Y3MoC3 (space group No. 63), neutral Mo monovacancy, 28 atoms per supercell
functional: r2SCAN
DOS near EF (about ±0.4 eV): 0.331 states/eV per atom

YCuBi2 (space group P4/nmm), (101) surface, 8.1 Å film
functional: mBEEF
DOS near EF (about ±0.2 eV): 0.234 states/eV per atom

Cd2Zn2Se3Te (space group No. 5), Sb substitutional on Zn, on 1 of 8 sublattice sites
functional: HSE06
calculated largest eigenvalue gap in the neighborhood of the Fermi level: 1.331 eV
calculated energy gap between occupied and unoccupied states: 0.000 eV

Tl2O6BrCl (space group No. 160)
functional: HSE06
calculated band gap: 5.47 eV

Mg2CdHgSe4 (space group P3m1), Li substituting for Cd, 1 in 4
functional: WC
remark: doubtful
net spin magnetization integrated over the cell: 0.488 μ_B
largest local magnetic moment (spin contribution): 0.061 μ_B

(100)-oriented La5GaSe4 surface (space group No. 87), slab thickness = 4.8 Å
functional: PBEsol
surface formation energy: 0.92 J m-2

Pb4SnSeTe4 (space group R-3m), (11-20) surface, 4.5 Å film
functional: HSE06
CBM depth below vacuum: 3.34 eV

Sr2PdCu4Sb3 (space group C222), As substituting for Sb (4-fold site), 1 in 9
functional: PET-OMat-S (machine-learned potential)
substitutional energy: 0.07 eV

Ba6Bi3O2 (space group No. 139), neutral native O interstitial, 33 atoms per supercell
functional: vdW-DF-C09
DOS near EF (about ±0.4 eV): 0.630 states/eV per atom

Hf2Ge (space group No. 140), Nb substitutional on Hf, on 1 of 16 sublattice sites
functional: r2SCAN+SOC
remark: doubtful: it includes the strain energy of another functional's geometry
substitutional energy: 0.33 eV

In9Ga3SbSe11 (space group P3), far pair
functional: vdW-DF2
calculated energy gap between occupied and unoccupied states: 0.000 eV

(010)-oriented TiSnSb surface (space group No. 70), slab thickness = 12.1 Å
functional: HSE06
WF: 4.03 eV